Simulation summary

the reactant complex of the gas-phase protolysis Ir(C2H4)2Cp + HCOOH → Ir(C2H4)2(HCOO) + CpH (singlet) was studied in PW6B95-D3(BJ)//ωB97X-D3(BJ) (remark: not checked against measurements), where its H(298 K) − ΣH(free reactants, 298 K) equals -37.5 kJ/mol. the reactant complex of the gas-phase oxidative addition Rh(EtCp) + HCl → RhH(EtCp)Cl (triplet) was studied in r2SCAN-D4//ωB97X-D3(BJ) (remark: not checked against measurements), where its H(298 K) − ΣH(free reactants, 298 K) equals -67.5 kJ/mol.